{"compound": "ZrS3", "space_group": "Cmcm", "system": "at 1.5 GPa", "method": "GFN1-xTB (tight binding)", "remark": "doubtful: it relaxed to a cell whose proportions differ from the given one's by over 8%", "electron effective mass m* [m0]": 0.44}
{"compound": "Al6C3N2", "space_group": "R-3m", "method": "GGA-PBEsol", "ΔEf [eV atom⁻¹]": -0.51}
{"compound": "SnGeSSe", "space_group": "P21/m", "method": "B3LYP", "calculated energy gap [eV]": 1.98}
{"compound": "GeS2", "space_group": "Fd-3m", "method": "HSE", "remark": "doubtful: it includes the strain energy of another functional's geometry", "ΔEf [eV atom⁻¹]": -0.19, "experimental value": "GeS2 (phase not stated): formation enthalpy = -125.4 kJ/mol (298 K)"}
{"compound": "LuNi2", "space_group": "Fd-3m", "system": "on the lattice of ScNi2", "method": "r²SCAN", "density of states N(E) averaged over approximately EF ± 0.2 eV [states/eV per atom]": 0.523, "max. atomic spin moment ms [μ_B]": 0.000}
{"compound": "NbCu2CoAl2", "space_group": "Pmma", "method": "r²SCAN", "a [angstrom]": 4.217, "b [angstrom]": 2.843, "c lattice constant [angstrom]": 13.06, "density [g/cc]": 7.061, "mean nearest-neighbor separation [angstrom]": 2.488, "minimum first-shell coordination distance d_min of Cu [angstrom]": 2.446}
{"compound": "CV2", "space_group": "P-3m1", "method": "PBEsol+DMFT", "largest screened d-shell local moment in the paramagnetic phase [μ_B]": 0.099, "largest instantaneous d-electron local moment [μ_B]": 1.770, "quasi-particle mass in units of the bare band mass": 1.209}
{"compound": "NbSn2Se2S4", "space_group": "C2/m", "system": "+0.75% biaxial strain in the (001) plane", "method": "HSE06+D3(BJ)", "density of states N(E) averaged over approximately EF ± 0.2 eV [states/eV per atom]": 0.163, "strain energy per atom [meV atom⁻¹]": 0.867, "average in-plane stress (σxx + σyy)/2 (tensile > 0) [GPa]": 0.775}
{"compound": "rutile SnO2", "method": "GGA-PBEsol", "ΔEf [eV atom⁻¹]": -1.70, "experimental value": "formation enthalpy = -577.63 kJ/mol, or -1.9956 eV/atom (tetragonal, 298 K)"}
{"compound": "Ta4VCr5", "space_group": "P4/mmm", "method": "GGA-PBEsol", "ΔEf [eV atom⁻¹]": -0.01}
{"compound": "Ta2MoO8", "space_group": "Cmm2", "method": "r²SCAN", "longest O bond length in the first coordination shell [angstrom]": 2.210}
{"compound": "InScB2N4", "space_group": "I-42m", "method": "MACE-MPA-0 (machine-learned potential)", "G_VRH [GPa]": 61.89, "Hill-averaged Young's modulus [GPa]": 169.8, "C11 [GPa]": 301.9, "C12 [GPa]": 179.2, "C13 [GPa]": 161.6, "C33 [GPa]": 386.5}
{"compound": "Ag2HgSnSe4", "space_group": "Pmn21", "system": "+2% uniaxial strain along [001]", "method": "GGA-PBEsol", "strain energy per atom [meV atom⁻¹]": 1.975, "axial stress under uniaxial loading (tensile positive) [GPa]": 1.181}
{"compound": "CaCd2SSe2", "space_group": "Imm2", "method": "TPSS", "calculated minimum direct band gap [eV]": 1.520}
{"compound": "AgGaOS", "space_group": "P21/c", "method": "M06-HF", "calculated energy gap [eV]": 7.26}
{"compound": "Cd2Zn2SeTe3", "space_group": "P3m1", "method": "MACE-MPA-0 (machine-learned potential)", "G_VRH [GPa]": 15.34, "Hill-averaged Young's modulus [GPa]": 40.83, "C11 [GPa]": 61.75, "C12 [GPa]": 33.87, "C13 [GPa]": 23.60, "C33 [GPa]": 76.18}